| Crystal | Space group | Case | Theory | Remark | Result |
|---|---|---|---|---|---|
| Rh9Ta2Zr | No. 164 | - | GGA-PBEsol | without LO-TO splitting | highest zone-center phonon frequency 255 cm-1 |
| In4PSb3 | No. 160 | -4.5% biaxial strain parallel to (0001) | LDA | - | volume 29.6 Å³/atom |